DFT results

polar Pca2₁ Hf0.5Zr0.5O2 with cation-site fractions of 6.25% Ba and 6.25% W (no applied stress, Hf14Zr14Ba2W2O64 quasirandom supercell (one configuration), homogeneous reversal via polar-spacer layer interchange) was studied in HSE06 on r²SCAN+rVV10 geometries, where its calculated band gap (at the transition state) equals 4.10 eV.
tetragonal (P42/nmc) HfO2 with Mg on 6.25% of the cation sites and compensating vacancies on 3.12% of the O sites (clamped to the polar phase's (001) plane at -2% biaxial strain, in its own lowest orientation, one quasi-random Hf30Mg2O62 cell) was studied in r²SCAN+rVV10 (remark: not checked against measurements; the tetragonal cell is distorted, and is tetragonal only on average), where its calculated band gap (counting any defect levels) equals 4.77 eV.